Simulation summary

According to DFT-r2SCAN, an extra Ir atom in amorphous Ta3N5 (charge +1, mean over cells) (remark: a learned potential made the glass) has a Bader charge of Ir in the initial state of the migration of 0.54 e, a net magnetic moment (spin) before the hop of 0.0 μ_B, a nearest-neighbor distance of Ir in the initial state of migration of 2.00 Å and an elastic strain energy of the glass network at the start of migration of 2.33 eV. According to DFT-r2SCAN, interstitial Ir diffusion in titanium(III) nitride (TiN) (space group Fm-3m) has a Bader charge on Ir in the most stable configuration of 0.00 e, a magnetic moment of Ir in the lowest-energy state of 0 μ_B, a relaxation volume in the lowest-energy state of 26.6 Å³, a d_min(Ir-N) in the lowest-energy configuration of 1.95 Å and a d_min(Ir-Ti) in the lowest-energy configuration of 2.14 Å.